Simulation summary

- Ba2Nb2O5 (P4/mmm): r²SCAN width of the clear window above the lowest plasmon 0.79 eV, width of the hyperbolic range of photon energy 0.00 eV, chroma C* 45, lightness L* 74, redness a* -1, yellowness b* 45
- Li₅Ti₈O₁₆ (lithium titanium oxide) (R3̄m, No. 166): r²SCAN width of the clear window above the lowest plasmon 2.62 eV, width of the hyperbolic range of photon energy 0.00 eV, chroma C* 23, lightness L* 24, redness a* -5, yellowness b* -22
- RbNaMgSb (P4/nmm): r²SCAN width of the clear window above the lowest plasmon 0.44 eV, width of the hyperbolic range of photon energy 0.68 eV, chroma C* 22, lightness L* 54, redness a* 22, yellowness b* -1
- Nb₄Ca₂SrNaO₁₂ (Pm, No. 6): r²SCAN width of the clear window above the lowest plasmon 2.61 eV, width of the hyperbolic range of photon energy 0.00 eV, chroma C* 45, lightness L* 25, redness a* 45, yellowness b* -4
- SrPtBi (F-43m): r²SCAN width of the clear window above the lowest plasmon 0.00 eV, width of the hyperbolic range of photon energy 0.00 eV, chroma C* 13, lightness L* 70, redness a* -4, yellowness b* -12
- ordered Ba₀.₅Ca₀.₅NbO₃ (Pmn2₁, No. 31): r²SCAN width of the clear window above the lowest plasmon 2.69 eV, width of the hyperbolic range of photon energy 0.00 eV, chroma C* 66, lightness L* 41, redness a* 61, yellowness b* 25
- NbO₂ (niobium oxide) (I4₁/amd, No. 141): r²SCAN width of the clear window above the lowest plasmon 1.28 eV, width of the hyperbolic range of photon energy 1.16 eV, chroma C* 43, lightness L* 81, redness a* -1, yellowness b* 43
- Sc₇Ti₂TaN₁₀ (scandium titanium tantalum nitride) (C2/m, No. 12): r²SCAN width of the clear window above the lowest plasmon 0.12 eV, width of the hyperbolic range of photon energy 0.00 eV, chroma C* 20, lightness L* 46, redness a* 19, yellowness b* -5
- HoCuAsO (P4/nmm): r²SCAN width of the clear window above the lowest plasmon 0.38 eV, width of the hyperbolic range of photon energy 0.55 eV, chroma C* 12, lightness L* 49, redness a* -10, yellowness b* -7
- NbSc₄Na₃O₆N₂ (R3̄m, No. 166): r2SCAN+rVV10 width of the clear window above the lowest plasmon 0.58 eV, width of the hyperbolic range of photon energy 1.15 eV, chroma C* 16, lightness L* 50, redness a* -14, yellowness b* -7
- LaSm₂Th₄N₇ (lanthanum samarium thorium nitride) (P6₃/mmc, No. 194): r²SCAN width of the clear window above the lowest plasmon 0.00 eV, width of the hyperbolic range of photon energy 0.00 eV, chroma C* 39, lightness L* 46, redness a* 39, yellowness b* -1
- CaSc₃O₅ (calcium scandium oxide) (Cmcm, No. 63): r²SCAN width of the clear window above the lowest plasmon 3.46 eV, width of the hyperbolic range of photon energy 0.59 eV, chroma C* 39, lightness L* 31, redness a* 39, yellowness b* 4
- Rb-Ag-Au compound Rb₃AgAu₃ (Imm2, No. 44): r²SCAN width of the clear window above the lowest plasmon 0.00 eV, width of the hyperbolic range of photon energy 0.28 eV, chroma C* 7, lightness L* 64, redness a* 3, yellowness b* -6
- KPo₄Te₃ (Pm3̄m, No. 221): r²SCAN width of the clear window above the lowest plasmon 0.75 eV, width of the hyperbolic range of photon energy 0.00 eV, chroma C* 1, lightness L* 98, redness a* 0.00, yellowness b* 1
- Ca₃Hf₂N₄ (calcium hafnium nitride) (P3̄m1, No. 164): r²SCAN width of the clear window above the lowest plasmon 0.00 eV, width of the hyperbolic range of photon energy 0.06 eV, chroma C* 21, lightness L* 45, redness a* 0.00, yellowness b* -21
- Al₂WN₃ (aluminum tungsten nitride) (I4/mmm, No. 139): r²SCAN width of the clear window above the lowest plasmon 0.00 eV, chroma C* 18, lightness L* 83, redness a* -6, yellowness b* 17, least plasma energy over polarisations 0.85 eV
- Ge₂S₃ (P6₃/mmc, No. 194): r²SCAN width of the clear window above the lowest plasmon 0.66 eV, width of the hyperbolic range of photon energy 0.52 eV, chroma C* 8, lightness L* 62, redness a* -2, yellowness b* -7
- rutile-type OsO₂: r²SCAN width of the clear window above the lowest plasmon 0.68 eV, width of the hyperbolic range of photon energy 0.00 eV, chroma C* 74, lightness L* 83, redness a* -13, yellowness b* 72
- B2 TlMg: r²SCAN width of the clear window above the lowest plasmon 0.00 eV, width of the hyperbolic range of photon energy 0.00 eV, chroma C* 37, lightness L* 82, redness a* 35, yellowness b* -11
- Cd₂B₉N₉ (P6̄, No. 174): r²SCAN width of the clear window above the lowest plasmon 0.00 eV, width of the hyperbolic range of photon energy 0.56 eV, chroma C* 22, lightness L* 64, redness a* -12, yellowness b* 19
- Li-Zn-Ga compound Li₂ZnGa (F4̄3m, No. 216): r²SCAN width of the clear window above the lowest plasmon 0.27 eV, width of the hyperbolic range of photon energy 0.00 eV, chroma C* 50, lightness L* 72, redness a* 48, yellowness b* 15
- Sc₃O₂S₂ (R3̄m, No. 166): r²SCAN width of the clear window above the lowest plasmon 0.00 eV, width of the hyperbolic range of photon energy 0.97 eV, chroma C* 7, lightness L* 48, redness a* -3, yellowness b* -6
- KCr₃S₃ (potassium chromium sulfide) (Fmmm, No. 69): r²SCAN width of the clear window above the lowest plasmon 0.16 eV, width of the hyperbolic range of photon energy 0.37 eV, chroma C* 1, lightness L* 53, redness a* -1, yellowness b* -1
- SnBa₂SbO₆ (P4/mmm, No. 123): r2SCAN+rVV10 width of the clear window above the lowest plasmon 0.15 eV, width of the hyperbolic range of photon energy 0.00 eV, chroma C* 24, lightness L* 40, redness a* 14, yellowness b* 19